Simulation summary

Calculations on sphalerite-structure AlN:(Zn,Sn) with 4.17 at.% Zn and 4.17 at.% Sn relative to all cations (0 GPa, Al44Zn2Sn2N48 quasirandom supercell, single configuration) with r2SCAN+rVV10 yield an effective coordination number of N of 3.9 and a mean bond length of N of 1.900 Å.